Simulation summary

* Pt₄NiCu₁₁ (Fmmm), neutral copper-site vacancy (V_Cu) (site 4 of 5), 32-atom cell, from the pure elements: BEEF-vdW (remark: doubtful: it includes the strain energy of another functional's geometry) formation energy 1.01 eV
* Ba₂CoSi₂O₇ (C2/c), neutral barium-site vacancy (V_Ba), 24-atom cell, from the pure elements: r²SCAN formation energy 7.50 eV
* Ti₇CN₆ (C2/m), neutral titanium-site vacancy (V_Ti) (site 4 of 4), 42-atom cell, from the pure elements: LDA (remark: doubtful: it includes the strain energy of another functional's geometry) formation energy 4.24 eV
* ordered Sn₀.₃₁₂₅Ge₀.₆₂₅Si₀.₀₆₂₅ (P3m1), neutral tin-site vacancy (V_Sn) (site 4 of 5), 48-atom cell, from the pure elements: HSE06 (remark: doubtful: it includes the strain energy of another functional's geometry) formation energy 2.34 eV